Calculated properties

crystal & system & functional & d$_{TS}$(N–O) of the bond cleaved in the reaction [Å] & minimum possible magnitude of the transition state's imaginary frequency [1/cm] & ΔE$_{ZPE}$ of the transition state with respect to the isolated reactants [eV] \\
\hline
clean (100)-oriented TiN surface & reaction Mo(MeCp)(CO)2(NO) → O* + C8H7MoNO2* (Mo(MeCp)(CO)2(NO) = dicarbonyl(methylcyclopentadienyl)(nitrosyl)molybdenum), 1.16 nm² cell & r2SCAN+rVV10 & 1.73 & 445 & -0.06 \\
clean Co(0001) surface & reaction Hf(NO3)4 → HfN4O12* (with its ring open), 0.84 nm² cell & r2SCAN+rVV10 & 1.64 & 244 & -0.10 \\